At the r2SCAN level, rhombohedral Pb3Sn2Se2Te3 (R3m) (remark: doubtful) shows a hole mass (harmonic mean over directions) of 0.108 m_e. According to PBEsol, monoclinic MgZn5CdSe7 (Cm) has a lowest optical phonon at the zone centre (negative if imaginary) of 32.99 cm⁻¹.